When a 2D form of BSe (#164) (1 layer) is calculated with HSE06+D3, the electron affinity (EA) is 2.39 eV.